Crystal	System	Method	Remark	Result
gas-phase reaction e + Ir(CO) → CO⁺ + Ir + 2e	-	PBE0-D3(BJ)//ωB97X-D3(BJ)	not checked against measurements	E_th (thermochemical, 0 K) 16.80 eV
V_O with NH added, near the amorphous Al2O3/amorphous InGaZnO4 interface	2.4 Å into the amorphous InGaZnO4 from interface 1	hybrid DFT (HSE06)	one site in one model	net magnetic moment (spin only) in charge state +2 0.00 μ_B
am-InGaZnO4	Zn atom (bonded to 4 O at 1.97 to 2.06 Å), defect-free, quenched sample 2	DFT (r2SCAN)	such values missed their lab check; a learned potential made the glass	⁶⁷Zn C_Q -19.4 MHz; η (EFG) 0.65
bare W(110)	surface W atom (bonded to 10 W, and to C and Ru of the adsorbate; 0.1 Å above the adsorbate-free surface's top heavy atom; one of 2 alike) beside intact adsorbed (2,4-dimethylpentadienyl)(ethylcyclopentadienyl)ruthenium, coverage 0.88 per nm²	r²SCAN+rVV10	partly dissociated, with a bond stretched by over 18%	smallest bond length d(W–W) 2.71 angstrom; length of the longest tungsten–tungsten bond 3.26 angstrom; distance from surface W to the bonded C atom of the adsorbate 2.44 angstrom; distance from surface W to the bonded Ru atom of the adsorbate 2.78 angstrom
gas-phase B(GeH3)Cl2 fragmentation yielding BCl2 and GeH3	-	r²SCAN-D4//ωB97X-D3(BJ)	not checked against measurements	bond dissociation energy at 0 K 3.21 eV
model native CuO_x surface (Cu2O(100), 5.6 bridge-bonded OH per nm²) relative to an amorphous SiO2 surface (4.1 OH per nm²)	initial uptake of tricarbonyl(trimethylenemethane)ruthenium after the inhibitor acetylacetone (enol) (100 Pa; a full layer wherever it stays), precursor at 10 Pa	transition-state theory on HSE06-D3(BJ)//r²SCAN+rVV10 (no better than guessing on published processes)	r2SCAN+rVV10 missed its lab check on sticking probabilities; first steps on ideal surfaces, not a film's selectivity; one patch of a glass that a learned potential made; the limits are for a further step that takes 1 s or no time; the reference surface relaxed to a lower form; the slab has a lower form; this approach missed its lab check on selectivity; uptake on oxidised Cu is rough	lower limit of log10 of the uptake rate on oxidised Cu over that on SiO2 at 250 °C -16.7; lower limit of log10 of the uptake rate on oxidised Cu over that on SiO2 at 350 °C -13.9; upper bound on log10(r_ox-Cu/r_SiO2) at 250 °C -14.4; upper bound on log10(r_ox-Cu/r_SiO2) at 350 °C -10.0
amorphous In-Zn oxide (In:Zn = 1:3)	Zn atom (neighbours O at 1.97, 2.02 and 2.07 Å; H at 1.66 Å; nearest metal Zn at 2.60 Å; 1.66 Å from the defect) at interstitial H (charge -1; as H on metal; nearest metals Zn at 1.7 Å, Zn at 1.7 Å, Zn at 2.9 Å, In at 2.9 Å and Zn at 3.1 Å)	r²SCAN ΔSCF	not checked against measurements; a learned potential made the glass; usually not the lowest form at this charge; without the cell's charged background, about 0.2 eV higher per unit of positive charge	Zn 2p binding energy relative to the average for zinc in the defect-free film 0.28 eV
free pair of neutral phosphorus and antimony atoms	lowest electronic state found	scalar-relativistic r²SCAN	-	E(HOMO) at a distance of 0.7 Å -3.24 eV; E(HOMO) at a distance of 0.8 Å -3.15 eV; E(HOMO) at a distance of 0.9 Å -3.34 eV; E(HOMO) at a distance of 1 Å -3.58 eV; E(HOMO) at a distance of 1.1 Å -3.86 eV; E(HOMO) at a distance of 1.2 Å -4.20 eV
CH2CCHCH* ⟶ CH2CCHC* + H* at the Si-terminated (011) facet of PtSi (lattice constants b < a < c)	-	r²SCAN+rVV10//rev-vdW-DF2	the same calculation in rev-vdW-DF2 missed its lab check	activation energy (E_a) relative to the adsorbed reactant state 2.42 eV
bare TiN(100)	reaction EtSH → SH* + C2H5* (EtSH = ethanethiol), 1.16 nm² cell	r²SCAN+rVV10	-	C–S separation at the saddle point for the bond that breaks 2.51 angstrom; lower limit on the imaginary-mode wavenumber at the TS 281 cm⁻¹
gas-phase dipolar dissociation e⁻ + AlH2(AsH3) → AlH2⁻ + AsH3⁺ + e⁻	-	r²SCAN-D4//ωB97X-D3(BJ)	not checked against measurements	E_th (thermochemical, 0 K) 9.31 eV
CH3C(C)CH2(ads) → CH3C(C)CH(ads) + H(ads) on the Ir(111) surface	-	optB88-vdW//rev-vdW-DF2	not checked against measurements	ΔE of reaction with adsorbates at infinite separation 0.15 eV
the reaction CH3N(C)CH2CH2N(CH)CH3* → CH3N(C)CH2CH2N(C)CH3* + H* on Al/Co-terminated CoAl(110)	-	harmonic transition-state theory on optB88-vdW//rev-vdW-DF2	the same calculation in rev-vdW-DF2 missed its lab check on barriers; no saddle was found on the path	common logarithm of the rate constant of the back reaction in s⁻¹ per site, at 300 °C and unit coverages 4.2
amorphous In-Ga-Zn oxide (In:Ga:Zn = 3:2:1)	In atom (bonded to 6 O at 2.06 to 2.41 Å) (the higher in coupling of 2 such), defect-free, quenched sample 2	DFT (r2SCAN)	such values missed their lab check, which had only other elements; a learned potential made the glass	¹¹⁵In nuclear quadrupole coupling constant (C_Q) 268 MHz; η (EFG) 0.78
Al adatom on Al-terminated Cmmm Al2Ti(001)	ideal cut, lowest-energy termination, with the a axis shorter than b	RPBE	not checked against measurements; this ideal face wouldn't be stable in equilibrium	effective formation energy with chemical potentials set by the stoichiometric bulk crystal at 300 °C -0.08 eV
amorphous oxide with a metal composition of In:Ga:Zn = 5:1:3	O atom (bonded to 2 In and 2 Zn at 1.95 to 2.35 Å), defect-free, quenched sample 4	LAK on r²SCAN geometries	such values missed their lab check; a learned potential made the glass	¹⁷O QCC (C_Q) 2.06 MHz